Computed values

r2SCAN+rVV10 predicts that SnLa₈Sb₃Te₄ (R-3m, No. 166) has a ⟨V_Bader⟩(La) of 24.8 Å^3, a ⟨V_Bader⟩(Sn) of 44.5 Å^3, a ⟨V_Bader⟩(Sb) of 44.3 Å^3 and a ⟨V_Bader⟩(Te) of 44.1 Å^3. r²SCAN predicts that Au₄Y₃ (R-3, No. 148) has a CIE L* of 81, a redness (a*) of 0.00, a CIELAB yellow-blue coordinate b* of 19 and a CIELAB chroma of 19. r2SCAN+rVV10 predicts that AgCs₄Br₃ (Cmmm, No. 65) has a m_e* of 0.70 m₀. r2SCAN+rVV10 gives C₈H₁₈Br₄Si₂ (P-1, No. 2) a ⟨V_Bader⟩(Si) of 9.5 Å^3, a ⟨V_Bader⟩(C) of 9.6 Å^3, a ⟨V_Bader⟩(H) of 7.2 Å^3 and a ⟨V_Bader⟩(Br) of 39.6 Å^3.